Simulation summary

C15 Cr2Nb (Fd-3m), +2.4% strain along [110], no Poisson relaxation by TASK => density of states N(E) averaged over approximately EF ± 0.2 eV 0.949 states/eV per atom